First-principles data

Task: estimate the r²SCAN result for an O atom (bonded to 1 In, 1 Ga and 1 Zn at 1.80 to 2.11 Å) in a-InGaZnO4 (low density, 5.24 g/cc) (defect-free, quenched sample 4) (remark: such values missed their lab check; a learned potential made the glass).
Answer: ¹⁷O quadrupolar coupling constant C_Q 4.73 MHz and electric field gradient asymmetry parameter 0.48

Q: What does rev-vdW-DF2 give for decomposition of adsorbed Ru(CH2CHCHCH2)(CO)3 to adsorbed Ru(CH2CHCHCH2)(CO)2 and adsorbed CO on the Ru(0001) surface (remark: this method puts whole depositions too far uphill)?
A: The energy change of the surface reaction, each species adsorbed on its own is 0.14 eV.

Q: What does r2SCAN+rVV10 give for AlMe3 adsorbed on α-quartz SiO2(0001) with 9.7 F per nm² (coverage 0.70 per nm², intact) (remark: at best metastable, as a reacted form is lower in r2SCAN+rVV10)?
A: The shortest Al(adsorbate)-F(surface) bond length is 2.19 angstrom and the largest change in Al–C bond distance upon adsorption is 0.011 angstrom.

Task: estimate the transition-state theory on rev-vdW-DF2//r2SCAN+rVV10 result for the reaction TiCl4 → TiCl3* + Cl* on amorphous HfO2 with 6.7 OH per 100 Å² of surface (1.19 nm² cell, gas at 10 Pa) (remark: this method missed its lab check on sticking probabilities; a lower path may exist; a proton moves first, over the path's highest saddle; includes a surface proton's move; one patch of a glass that a learned potential made; other bonds change too; the adsorbed molecule has a nearly broken bond).
Answer: log10(k/s⁻¹) from the adsorbed state at 250 °C 6.3

Q: What does transition-state theory on r2SCAN+rVV10 give for the reaction MoCl5 → MoCl4* + Cl* at a full inhibitor layer of butylphosphonic acid (bound by BuPO3H2 + OH* → PC4H10O3* + H2O; 4.5 per nm²), less one molecule per cell, on hydroxylated m-ZrO2(-111) surface (4.5 bridging OH/nm²) (1.33 nm² cell, gas at 10 Pa) (remark: not checked against measurements; a product has no bond to the surface, and might desorb; a surface atom is drawn up, over an unknown barrier; an unconfirmed saddle; the reference layer relaxed to a lower form; with estimated vibrations)?
A: The common logarithm of the net per-site reaction rate in s⁻¹ at 250 °C, competition from other reactions ignored is -9.6, the common logarithm of the net per-site reaction rate in s⁻¹ at 400 °C, competition from other reactions ignored is -7.6 and the common logarithm of the net per-site reaction rate in s⁻¹ at 550 °C, competition from other reactions ignored is -6.2.

Q: What does r2SCAN+rVV10//rev-vdW-DF2 give for decomposition of adsorbed COOH to adsorbed CO and adsorbed OH on the Mo(110) surface (remark: the same calculation in rev-vdW-DF2 missed its lab check)?
A: The forward barrier Ea,fwd, referenced to the adsorbed reactant is 0.44 eV.

Task: estimate the r2SCAN with HSE06 band edges result for Zn_i in B4C [Cm, monoclinic] (remark: a lower state may be missing; the host's gap may be too narrow).
Answer: charge-state transition level (2+/0) referenced to the VBM 2.32 eV, charge-state transition level (2+/0) under the CBM 1.47 eV, charge-state transition level (0/2-) referenced to the VBM 3.18 eV and charge-state transition level (0/2-) under the CBM 0.62 eV

Q: What does HSE06//r2SCAN+rVV10 give for the reaction OH(surface) + 1/2 Cl2(g) → Cl(surface) + 1/2 O2(g) + 1/2 H2(g) on half-OH, half-H terminated Si(100)-(2×1) surface (one of each per dimer, every OH on the same side of the row) with Cl in place of 2.5 OH per nm² (1.18 nm² cell) (remark: r2SCAN+rVV10 missed its lab check on metals)?
A: The mean ΔE_rxn from zero up to this coverage is 1.45 eV.

Task: estimate the r2SCAN+rVV10//rev-vdW-DF2 result for the reaction Ni(CH2CHCH2)2(g) + 3 AlH(CH3)2(g) → NiAl3(s) + 6 C2H2(g) + 19/2 H2(g) (remark: this method missed its lab check, putting depositions too far uphill).
Answer: ZPE-uncorrected reaction energy (electronic energies only) 13.89 eV, reaction free energy at 200 °C with each gas at 1 bar 5.80 eV, reaction free energy at 300 °C with each gas at 1 bar 4.46 eV and reaction free energy at 400 °C with each gas at 1 bar 3.10 eV

Q: What does r2SCAN on HSE06 geometries give for Ge on Si's site next to a vacancy of N in beta-Si3N4 [P63/m] (charge 0, spin 1/2, on the N site with 3 Si at a mean 1.73 Å, about Cs symmetry, nucleus: N with 3 Si at 1.71 to 1.72 Å, 4.69 Å from the atom with the most spin)?
A: The ¹⁴N quadrupole coupling constant e²qQ/h is -1.99 MHz and the net unpaired spin inside the atomic Voronoi polyhedron is 0.084 electrons.